Within ωB97M-V without VV10//ωB97X-D3(BJ), gaseous SnHF (name: fluorohydridotin) (remark: not checked against measurements) is found to have a mean static electronic polarizability of 6.35 Å³.
SiI(CH3)3* on Mo(110) was studied in r2SCAN+rVV10//rev-vdW-DF2 (remark: the same calculation in rev-vdW-DF2 missed its lab check), where its adsorption energy (negative if bound) equals -1.25 eV and its formation energy (against CH4(g), SiH4(g), HI(g) and H2(g)) equals -1.46 eV.
Within r2SCAN, an In atom (bonded to 5 O at 2.07 to 2.32 Å) in amorphous oxide with a metal composition of In:Ga:Zn = 2:1:2 (defect-free quenched configuration #1) (remark: such values missed their lab check, which had only other elements; a learned potential made the glass) is found to have a quadrupole coupling C_Q of ¹¹⁵In of 249 MHz and a field-gradient asymmetry η of 0.65.
A Ga atom (bonded to 4 O at 1.83 to 1.93 Å) in amorphous In-Ga-O with In:Ga = 1:5 (defect-free quenched configuration #2) was studied in LAK on r2SCAN geometries (remark: such values missed their lab check; a learned potential made the glass), where its quadrupole coupling C_Q of ⁷¹Ga equals 13.6 MHz.
Within r2SCAN+rVV10, the reaction [C2H5O]* + MoCl5 → Cl* + [C2H5O]MoCl4 at a full inhibitor layer of ethanol (bound by EtOH + OH* → C2H5O* + H2O; 5.6 per nm²), less one molecule per cell, on Cu native-oxide surrogate, Cu2O(100) with 5.6 bridging OH per square nanometer (supercell area of 1.43 nm²) (remark: not checked against measurements; other bonds change too) is found to have a reaction energy (from the separated reactants to the separated products) of -0.85 eV.
the NiSi(010) surface step CH3NH(ad) → CH3N(ad) + H(ad) (Ni/Si-terminated, cell edges b < a < c) was studied in r2SCAN+rVV10//rev-vdW-DF2 (remark: the same calculation in rev-vdW-DF2 missed its lab check), where its activation barrier from the adsorbed reactant equals 1.12 eV.
interstitially incorporated Sn in amorphous Al2O3 (EF − E_VBM = Eg/2) was studied in r2SCAN (remark: not checked against measurements; a learned potential made the glass), where its most stable charge state equals 2 e.
Within r2SCAN, a Ga atom (bonded to 4 O; 3.27 Å from the defect) at an O vacancy holding one H (charge -1; as H on metal; the missing O was bonded to 3 In and 1 Ga; nearest metals Ga at 1.9 Å, In at 2.6 Å, In at 2.7 Å, In at 3.1 Å and Ga at 3.2 Å) in reduced-density amorphous InGaZnO4 (ρ = 5.53 g cm⁻³) (remark: not checked against measurements; a learned potential made the glass; metals trap two of the electrons, and in HSE06 such forms are almost never as stable as charge +1; includes a lasting rearrangement of the glass; without the cell's charged background, about 0.2 eV higher per unit of positive charge; with the core hole its sign may differ) is found to have an initial-state Ga 1s binding-energy shift (relative to its element's mean in the defect-free film) of -0.21 eV and an initial-state Ga 1s binding-energy shift (relative to the same atom without the defect) of 0.12 eV.